Calculated properties

[LDA] a bilayer of α-In2Se3-type In2Te3 (fourfold side down) sliding from AbBcA BcCaB to AbBcA CaAbC stacking, sites lettered from the bottom, anions in capitals (remark: not checked against measurements; rough, as the gap is nearly or fully closed; a layer's own planes slip at some shifts, so it may keep its form only by symmetry; the LDA lacks long-range dispersion): interlayer binding energy (in AbBcA BcCaB stacking) = 13.72 meV/Å²
[rev-vdW-DF2] few-layer MoSe₂ (8 layers, stacked AbA/BcB/CaC/AbA/BcB/CaC/AbA/BcB), stacking sequence read from the bottom up, capital letters denote anions (remark: not checked against measurements; sensitive to the choice of valence shells): interlayer binding energy per interface = 22.61 meV Å⁻²
[optB86b-vdW] GaS multilayer (N = 4) with stacking sequence (AbbA)(BccB)(AbbA)(BaaB), stacking sequence read from the bottom up, capital letters denote anions (remark: not checked against measurements; this method probably binds layers somewhat too strongly): interlayer binding energy per interface = 19.23 meV Å⁻²
[optB86b-vdW] 5-layer MoS₂ film, AbA–CaC–BcB–CbC–BaB stacked from the bottom, stacking sequence read from the bottom up, capital letters denote anions (remark: not checked against measurements; this method probably binds layers somewhat too strongly): interlayer binding energy per interface = 25.25 meV Å⁻²
[r2SCAN+rVV10] a bilayer of PtSSe (Se-Pt-S from the bottom) on H-MoTe2 sliding from AbA BcA to AbA CaB stacking, sites lettered from the bottom, anions in capitals, strained to a common lattice (remark: not checked against measurements): interlayer binding energy (in AbA BcA stacking) = 19.97 meV/Å², sliding barrier (out of AbA BcA stacking) = 19.97 meV per unit cell, sliding barrier per area (out of AbA BcA stacking) = 1.808 meV/Å², barrier height ΔE for sliding out of the AbA CaB registry = 17.23 meV per unit cell, peak interlayer shear stress (out of AbA BcA stacking) = 440 MPa
[LDA] antiparallel bilayer of CdI2-type ZnCl2 on HfS2 sliding from AbC AcB to AbC BaC stacking, atomic planes listed from the bottom, A/B/C for anions, layers strained to share one in-plane unit cell (remark: not checked against measurements; the LDA lacks long-range dispersion): interlayer binding energy density in AbC AcB stacking = 8.90 meV Å⁻²
[LDA] bilayer of BiTeI (I-Bi-Te from the bottom) on BiTeI (Te-Bi-I from the bottom) sliding from AbC AbC to AbC BcA stacking, stacking sequence read from the bottom up, capital letters denote anions (remark: not checked against measurements; the LDA lacks long-range dispersion): layer–layer binding energy E_b in the AbC AbC stacking = 9.69 meV Å⁻²
[optB86b-vdW] monolayer InTe isostructural with GaSe, on a monolayer of polar Ga₂Se₃ isostructural with α-In₂Se₃, √3×√3 on 2×2 cells, rotated by 30°, the polar layer strained to fit, the polar layer's dipole towards GaSe-type InTe, which lies on its fourfold side (remark: not checked against measurements; sensitive to the choice of valence shells): interlayer E_bind = 15.30 meV Å⁻², spacing of the atomic planes bounding the van der Waals gap = 3.580 Å